Simulation summary

When rhombohedral Ge2MnSe4 (R-3m) is calculated with HSE12s, the net magnetic moment μ is 0.55 μ_B/atom.

When NiPtF6 (R-3) (+1.5% biaxial strain in the (10-10) plane) is calculated with WC, the largest local magnetic moment (spin contribution) is 1.651 μ_B.

We ran vdW-DF2 on orthorhombic Pb3Si2C3 (Fmm2) and found that its electronic DOS in a window of about ±0.2 eV centered on the Fermi energy is 0.707 states/eV per atom.

When triclinic Ag2Hg2P2Se7S (P1) is calculated with DFT (LDA), the volume per atom is 23.0 A^3/atom.